First-principles data

When the band of the antisymmetric Hf-Cl stretch of Cl bonded to Hf (one mode per cell) at the reacting site after the step Mg-O-H* + HfCl4 → Mg-O-HfCl3* + HCl (earlier: MgCp2 binds at O-H and loses Cp as CpH, then H2O replaces the grafted group's Cp with OH, releasing CpH) on hydroxylated α-cristobalite SiO2(101) (single silanols, 4.9 OH/nm²) (1.6 nm² per periodic cell) is calculated with DFT-PBEsol (remark: the product may have lower forms), the ⟨d⟩ of the stretching bonds is 2.326 Å.